LDA on r²SCAN+rVV10 geometries run on free-standing (011) slab of polar orthorhombic (Pca21) ZrO2 with 8 cation layers, polar axis c, with 1 × (O replaced by 2 Cl) on each face per 38 Å² cell, faces named by its polarization as cut (remark: not checked against measurements; the film left that phase as it relaxed, and what it became depends on the search; the bare film is only metastable) finished: reaction energy relative to the bare film per O replaced by 2 Cl, consuming HCl and releasing H2O (negative if favorable) = -2.690 eV
r²SCAN+rVV10 run on a free-standing (100) film of 8 cation layers cut from tetragonal (P42/nmc) Hf0.5Zr0.5O2, indexed on a 3.6 × 3.6 × 5.2 Å cell, Hf and Zr in alternate planes, with 1 HF taken up on each face per 37 Å² cell (remark: not checked against measurements; the bare film is only metastable; it may have no barrier to the lower form; only metastable) finished: reaction energy per HF taken up by the bare film (negative if exothermic) = -2.917 eV
r²SCAN+rVV10 run on free-standing (011) slab of polar orthorhombic (Pca21) HfO2 with 8 cation layers, polar axis c, 1×2 cell, with 3 × (F⁻ added on the positive face and O replaced by F on the negative face) per 74 Å² cell (remark: not checked against measurements; includes the effect of the field from its faces' net charge; the bare film is only metastable; it may have no barrier to the lower form; only metastable) finished: reaction energy per pair of surface charges added to the bare film, consuming HF and releasing H2O (negative = favorable) = -3.530 eV